First-principles data

S replacing O (SO) in m-HfO2 (C1-symmetric defect at the 3-fold O site, q = 0) was studied in RPBE at r2SCAN's lattice, where its mean distance from S to 2 Hf neighbours (for the defect's S) equals 2.373 Å.